First-principles data

| Compound | System | Theory | Remark | Vertical emission energy for recombination of a valence band hole with the defect in charge state +4 [eV] | E_abs for hole photoemission to the valence band from q = +5 (vertical) [eV] |
|---|---|---|---|---|---|
| baddeleyite-type HfO₂ | Te at the O position, 4-fold Hf-coordinated O site, mean distance 2.20 Å, total magnetic moment 1 μB for q = +5 and 0 μB for q = +4, metastable configuration for q = +4 | DD-r2SCAN | it has rearranged away from the named sites; one charge is never the lowest (negative U); an unsure charge correction; the host also self-traps holes; such values missed their lab check | 0.65 | 2.54 |